Simulation summary

cobalt tetrafluoride [Cmce]
functional: r2SCAN+U
net magnetic moment: 1.00 μB/atom

vanadium(II) bromide [Pnn2]
functional: r2SCAN+rVV10
volume: 24.5 Å³/atom

Ca2CoFeO5 [Ima2]
functional: r2SCAN+U
calculated band gap: 1.25 eV

monoclinic potassium tetrafluoroargentate(II)
functional: constrained RPA (on PBEsol's bands without spin)
repulsion U in the frontier d bands by constrained RPA: 2.6 eV
ratio U/W of the frontier d bands by constrained RPA: 4.77
ratio of the cost of moving an electron between two ions to its orbitals' spread by hopping: 4.91

lanthanum diiodide [P-3m1], no spin
functional: r2SCAN+rVV10
density: 5.46 g/cm³
cohesive energy: 3.96 eV/atom
states at Fermi level: 0.703 per eV per atom

I2PdRhS2 [C2/m]
functional: HSE06
calculated band gap: 0.60 eV

C3KO2V4 [R-3m]
functional: r2SCAN
volume: 10.0 Å³/atom

K4NbO12Sb3 [R-3m], compare: mixture
functional: LDA against the same mixture
energy in LDA above the mixture of its competing phases: 21 meV per atom

MnO(OH) [Cm]
functional: PBEsol
density: 4.06 g/cm³
experiment: MnO(OH) (phase not stated): density = 4.3 g/cm³

lithium chloride [Pm-3n]
functional: PBE
net magnetic moment: 0.00 μB/atom

BaBe(BF4)F3 [P21]
functional: PBE
volume: 13.9 Å³/atom

In2O7SrTa2 [C2/m]
functional: r2SCAN+rVV10
formation energy: -2.65 eV/atom

HfLuNbO6 [P21]
functional: r2SCAN
formation energy: -3.47 eV/atom

cobalt diboride [Fm-3m]
functional: PBE
net magnetic moment: 0.00 μB/atom

Cl4Cr2MgO2 [P21/c]
functional: r2SCAN+rVV10
formation energy: -2.11 eV/atom

titanite-type MnO5Si2
functional: HSE06
formation energy: -2.60 eV/atom